Computed values

| formula | space group | method | enthalpy of formation [eV per atom] |
|---|---|---|---|
| ordered GaP₀.₈Sb₀.₂ | Imm2, No. 44 | SG4 | -0.28 |
| LaYCuZn | F4̄3m, No. 216 | AM05 | -0.13 |
| Ca2Hg2SiGe | P-6m2 | PBEsol | -0.48 |
| Mg3HgO4 | Pmmm | r2SCAN | -2.20 |